Computed values

Compound	System	Functional	Remark	Result
vacuum-separated ZrO2 (001) slab containing 2 cation planes and constructed from the non-centrosymmetric orthorhombic structure (space group Pca2_1)	polar axis c, with 1 × (OH⁻ added on the positive face and H⁺ added on the negative face) per 27 Å² cell	PBEsol on r2SCAN+rVV10 geometries	not checked against measurements; it may have no barrier to the lower form; rough, as the bare film leaves this phase; only metastable	E_ads per charge pair put on the faces of the bare film by taking up H2O (negative if favourable) -0.750 eV
clean (001) surface of C54-type TiSi2	reaction HfCl4 → HfCl3* + Cl*, 1.57 nm² cell, gas at 10 Pa	transition-state theory on rev-vdW-DF2//r2SCAN+rVV10	this method missed its lab check on sticking probabilities; an unconfirmed saddle; other bonds change too; the saddle may be that of another motion; the slab has a lower form; with estimated vibrations	Arrhenius activation energy of the reaction from the adsorbed state at 250 °C 0.12 eV; base-10 logarithm of the unimolecular rate constant from the adsorbed state in s⁻¹ at 250 °C 12.4; base-10 logarithm of the per-site forward rate in s⁻¹ at 250 °C, assuming no reverse reaction 4.1
gas-phase reaction Si(CH2SiMe3)F3 → SiF3 + CH2SiMe3	-	ωB97M(2)//PBE0-D3(BJ)	-	BDE_298 434.1 kJ mol⁻¹
amorphous InGaZnO4 quenched at 270 K/ps	Ga atom (bonded to 5 O; 3.55 Å from the defect) at an O vacancy holding two H (charge +2; as one H on metal and a hydroxyl; the missing O was bonded to 2 In and 1 Ga; nearest metals Ga at 1.8 Å, In at 2.4 Å, Zn at 2.9 Å, In at 3.0 Å and In at 3.7 Å)	LAK on r2SCAN geometries	such values missed their lab check; a learned potential made the glass	nuclear quadrupole coupling constant C_Q of ⁷¹Ga 7.2 MHz
individual Sb atom on an uncovered TiN(100) substrate	-	rev-vdW-DF2	the same calculation in r2SCAN+rVV10 missed its lab check on barriers; the program warned about an electronic state	hopping diffusion barrier E_hop along the lowest-barrier direction 0.884 eV
gas-phase dissociation SiH2(iPr) → SiH2 + iPr	-	ωB97M-V//ωB97X-D3(BJ)	not checked against measurements	bond dissociation energy D_0 2.31 eV
the gas-phase dissociation TiF2(NMe2)2⁺ → TiF(NMe2)2 + F⁺	-	ωB97M-V//ωB97X-D3(BJ)	not checked against measurements	dissociation energy D_0 15.71 eV
isolated Zn atom on H–Si(111) with one H bonded to every outermost Si atom	unreacted with the surface	DFT-PBEsol	the same calculation in r2SCAN+rVV10 missed its lab check	adsorption energy relative to the isolated gas-phase atom (positive = exothermic) 0.07 eV